DFT results

Q: What does r2SCAN + spin-orbit coupling give for GeO6Sr2Ti [Fm-3m]?
A: The valence split off energy is 0.019 eV, the valence spin splitting is 0.00 meV, the valence spin splitting coefficient α is 0.00 eV Å, the conduction split off energy is 0.028 eV and the conduction spin splitting is 0.00 meV.

Task: estimate the r2SCAN + spin-orbit coupling result for AgCaP [F-43m].
Answer: valence split off energy 0.060 eV, valence spin splitting 0.00 meV and conduction spin splitting 0.00 meV